First-principles data

## a-In<sub>2</sub>O<sub>3</sub> containing one V_O, independent structural model 4 with 180 atoms
HISS results
remark: a learned potential made the glass; not checked against measurements; corrected for the glass's own relaxation
transition level below conduction band (+2/0, between each charge's most stable site): -0.62 eV

## Rh(NO) → Rh + NO (gas phase)
ωB97M-V//ωB97X-D3(BJ) results
remark: not checked against measurements; unsure, as CCSD(T) disagrees; a ground state's spin is unsure; an atom's spin-orbit lowering may be too small
bond dissociation energy at 0 K: 2.25 eV

## amorphous SiO<sub>2</sub> with 4.1 OH groups per square nanometer, reaction O-H* + SiPh(OMe)3 → O-SiPh(OMe)2* + MeOH (first ligand exchange), 1.45 nm² surface cell
r2SCAN+rVV10 results
remark: one patch of a glass that a learned potential made
length of the new Si-O bond in the product: 1.63 Å

## am-InGaZnO<sub>4</sub>, In atom (bonded to 5 O; 3.99 Å from the defect) at an O vacancy (charge 0; the missing O was bonded to 2 In and 1 Zn; nearest metals Zn at 1.7 Å, In at 1.8 Å, In at 2.2 Å, Zn at 2.7 Å and Zn at 3.1 Å)
r2SCAN meta-GGA results
remark: not checked against measurements; a learned potential made the glass; with the core hole its sign may differ
initial-state In 1s binding-energy shift (relative to its element's mean in the defect-free film): 0.25 eV
initial-state In 1s binding-energy shift (relative to the same atom without the defect): 0.16 eV

## gas-phase reaction CHCCHCHCCH → CHCCHCCCH + H
CCSD(T)//PBE0-D3(BJ) results
reaction enthalpy at 298 K: 433.6 kJ/mol

## AsO<sub>2</sub>⁻ formation by electron attachment to gas-phase AsO<sub>2</sub>I with loss of a neutral iodine atom
PBE0-D3(BJ)//ωB97X-D3(BJ) results
remark: not checked against measurements
thermochemical threshold energy at 0 K: -1.79 eV

## isolated system of two neutral scandium atoms, collision: head-on, energy: CM frame, electronic state: lowest found
scalar-relativistic MP2 results
remark: not checked against measurements
distance of closest approach (at 3000 eV): 0.321 Å

## SiBr3CH3 adsorbed on Si-terminated C54-TiSi2(111)
RPBE//rev-vdW-DF2 results
remark: the same calculation in rev-vdW-DF2 missed its lab check
adsorption energy (negative if bound): 0.26 eV
formation energy (against CH4(g), SiH4(g), HBr(g) and H2(g)): -1.60 eV

## a-Ga-Zn-O (cation ratio Ga:Zn = 1:5), Zn atom (bonded to 4 O; 3.76 Å from the defect) at an O vacancy holding one H (charge +1; as H on metal; the missing O was bonded to 4 Zn; nearest metals Zn at 1.8 Å, Zn at 1.9 Å, Zn at 1.9 Å, Zn at 2.7 Å and Ga at 3.8 Å)
r2SCAN meta-GGA results
remark: not checked against measurements; a learned potential made the glass; without the cell's charged background, about 0.2 eV higher per unit of positive charge; with the core hole its sign may differ
initial-state Zn 1s binding-energy shift (relative to its element's mean in the defect-free film): 0.01 eV
initial-state Zn 1s binding-energy shift (relative to the same atom without the defect): 0.06 eV

## Al<sub>3</sub>Sc [Pm-3m], lithium diffusing by the vacancy mechanism, substitutional on the Al site, paired with V_Al
PBEsol on r2SCAN geometries results
remark: the same calculation in r2SCAN missed its lab check
activation energy of diffusion at a fixed vacancy concentration: 1.13 eV

## Si, Ar<sub>i</sub> defect, zero net charge
r2SCAN + T-matrix and Boltzmann transport results
remark: this method missed its lab check
lattice thermal conductivity at 300 K (1e17 defects/cm³): 165 W/(m K)
lattice thermal conductivity at 300 K (1e18 defects/cm³): 162 W/(m K)
lattice thermal conductivity at 300 K (1e19 defects/cm³): 143 W/(m K)
lattice thermal conductivity at 300 K (1e20 defects/cm³): 86.5 W/(m K)
lattice thermal conductivity at 300 K (1e21 defects/cm³): 35.5 W/(m K)

## RuB<sub>2</sub> [Pmmn], cell edges ordered a < c < b
r2SCAN + Boltzmann transport with electron-phonon scattering results
remark: this method missed its lab check
phonon-limited resistivity at 295 K (along a): 27.4 μΩ cm
phonon-limited resistivity at 295 K (along b): 23.4 μΩ cm
phonon-limited resistivity at 295 K (along c): 39.4 μΩ cm
phonon-limited resistivity at 295 K (from the conductivity's mean over directions): 28.7 μΩ cm
electron mean free path at 295 K, as ρλ over the phonon-limited resistivity: 7.17 nm

## electron-induced heterolytic cleavage SnBrI<sub>2</sub> → SnBrI⁺ + I⁻ in the gas phase
PBE0-D3(BJ)//ωB97X-D3(BJ) results
remark: not checked against measurements
thermochemical threshold energy at 0 K: 7.05 eV

## O3≡Si• dangling bond near the SiO<sub>2</sub>/Si<sub>0.75</sub>Ge<sub>0.25</sub>(001) interface, with the Si<sub>0.75</sub>Ge<sub>0.25</sub> pseudomorphically strained to Si, 3.6 Å into the amorphous SiO2 from interface 2, total charge 0, reaction: Si-H + HCl → Si-Cl + H2
r2SCAN+rVV10 results
remark: one path at one site in one model; not checked against measurements
forward barrier: 1.56 eV
reverse barrier: 2.08 eV
reaction energy (final less initial state): -0.52 eV

## Nb + Bi system (two neutral atoms in free space), most stable electronic state found
scalar-relativistic r2SCAN results
highest occupied orbital energy (1.5 Å apart): -3.45 eV
highest occupied orbital energy (1.6 Å apart): -3.91 eV
highest occupied orbital energy (1.8 Å apart): -4.15 eV
highest occupied orbital energy (2 Å apart): -4.42 eV
highest occupied orbital energy (2.2 Å apart): -4.80 eV
highest occupied orbital energy (2.4 Å apart): -4.88 eV

## zinc-blende GaP [F-43m], interstitial P, charge 0, spin 1/2, about Cs symmetry
HSE06 hybrid DFT results
net spin on all the Ga atoms: 0.13 electrons
net spin on all the P atoms: 0.87 electrons